Simulation summary

## Co$_2$CuAgAl$_4$ (space group C222, orthorhombic)
MACE-MPA-0 (machine-learned potential) results
bulk modulus: 147 GPa

## Ag$_2$HgBr$_4$ (silver tetrabromomercurate(II)) (space group I$\bar{4}$, tetragonal)
SCAN+rVV10 results
energy of formation: -0.55 eV/atom